Simulation summary

r²SCAN run on amorphous InGaZnO_x (In/Ga/Zn molar ratio 5/1/6), In atom (bonded to 6 O; to 5 O without the defect; 2.67 Å from the defect) at interstitial H (charge +1; as a hydroxyl; nearest metals In at 2.5 Å, In at 2.7 Å, In at 2.7 Å, Zn at 2.8 Å and Zn at 3.0 Å) (remark: such values missed their lab check, which had only other elements; a learned potential made the glass; the sign means little, as η is near 1) finished: quadrupole coupling C_Q of ¹¹⁵In = -162 MHz, field-gradient asymmetry η = 0.96
r²SCAN run on amorphous InGaZnO_x (In/Ga/Zn molar ratio 2/3/1), In atom (bonded to 6 O; 2.87 Å from the defect) at interstitial H (charge -1; as a hydroxyl; nearest metals Ga at 2.5 Å, Ga at 2.6 Å, Ga at 2.6 Å, In at 2.9 Å and In at 2.9 Å) (remark: such values missed their lab check, which had only other elements; a learned potential made the glass; it may ionize in a larger cell; metals trap two of the electrons, and in HSE06 such forms are almost never as stable as charge +1; the sign means little, as η is near 1) finished: quadrupole coupling C_Q of ¹¹⁵In = -151 MHz, field-gradient asymmetry η = 0.96
r2SCAN with semicore states run on amorphous In-Ga oxide (In:Ga = 1:1), In atom (bonded to 6 O at 2.02 to 2.47 Å), defect-free, quenched sample 1 (remark: such values missed their lab check, which had only other elements; a learned potential made the glass) finished: quadrupole coupling C_Q of ¹¹⁵In = -305 MHz
HSE06 on r2SCAN geometries run on amorphous ternary oxide containing indium and zinc in a mole ratio of 1 to 5, In atom (bonded to 6 O at 2.09 to 2.25 Å), undefected host, quenched structure no. 1 (remark: such values missed their lab check, which had only other elements; a learned potential made the glass) finished: quadrupole coupling C_Q of ¹¹⁵In = -87 MHz
r2SCAN with semicore states run on amorphous In-Ga-Zn oxide (In:Ga:Zn = 2:1:2), In atom (bonded to 5 O at 2.06 to 2.19 Å), defect-free, quenched sample 3 (remark: such values missed their lab check, which had only other elements; a learned potential made the glass) finished: quadrupole coupling C_Q of ¹¹⁵In = 290 MHz
r²SCAN run on amorphous InGaZnO4, In atom (bonded to 5 O; 2.33 Å from the defect) at an O vacancy holding one H (charge +1; as H on metal; the missing O was bonded to 3 In; nearest metals In at 2.0 Å, In at 2.1 Å, In at 2.3 Å, Zn at 3.1 Å and In at 3.1 Å) (remark: such values missed their lab check, which had only other elements; a learned potential made the glass) finished: quadrupole coupling C_Q of ¹¹⁵In = 311 MHz, field-gradient asymmetry η = 0.55
HSE06 on r2SCAN geometries run on amorphous InGaZnO_x (In/Ga/Zn molar ratio 2/1/1), In atom (bonded to 5 O; to 6 O without the defect; 2.68 Å from the defect) at interstitial H (charge -1; as a hydroxyl; nearest metals In at 2.7 Å, In at 2.8 Å, In at 2.9 Å, Ga at 2.9 Å and Ga at 2.9 Å) (remark: such values missed their lab check, which had only other elements; a learned potential made the glass; metals trap two of the electrons, and in HSE06 such forms are almost never as stable as charge +1; includes a lasting rearrangement of the glass) finished: quadrupole coupling C_Q of ¹¹⁵In = -374 MHz
LAK on r2SCAN geometries run on amorphous In-Zn oxide (In:Zn = 1:1), In atom (bonded to 6 O; 2.60 Å from the defect) at interstitial H (charge -1; as a hydroxyl; nearest metals In at 2.6 Å, In at 2.6 Å, Zn at 2.7 Å, In at 2.7 Å and Zn at 2.7 Å) (remark: such values missed their lab check, which had only other elements; a learned potential made the glass; the structure isn't a minimum in HSE06; it may ionize in a larger cell; metals trap two of the electrons, and in HSE06 such forms are almost never as stable as charge +1; includes a lasting rearrangement of the glass) finished: quadrupole coupling C_Q of ¹¹⁵In = 104 MHz